{"compound": "clean Ru(0001) surface", "system": "surface Ru atom (bonded to H and 9 Ru; level with the adsorbate-free surface's top heavy atom) beside intact adsorbed Ti(OiPr)4, coverage 0.63 per nm²", "method": "r²SCAN+rVV10", "bond length Ru-H [Å]": 2.05, "shortest bond length Ru-Ru [Å]": 2.55, "longest bond length Ru-Ru [Å]": 2.75}